Calculated properties

formula; space group; functional; remark; result
CrPtNi3; C2/m, monoclinic; MACE-MPA-0 (machine-learned potential); -; lowest optical phonon at the zone centre (negative if imaginary) 89.65 cm⁻¹
Ta2WSe4Te2; P3m1; r²SCAN; doubtful: the cell's symmetry or starting geometry may have kept it from a lower structure; density of states within about 0.4 eV of the Fermi level 0.539 states/eV per atom